LDA on r2SCAN+rVV10 geometries run on free-standing (011) slab of polar orthorhombic (Pca21) Hf₀.₅Zr₀.₅O₂ with 8 cation layers, polar axis along c, alternating Hf and Zr planes, 3 H₂O adsorbed on each surface and 1 H⁺ transferred from the positive to the negative surface per 37 Å² cell (remark: not checked against measurements; sensitive to the arrangement of H) finished: vacuum level step across the film (positive-polarization side minus negative-polarization side) = 0.73 eV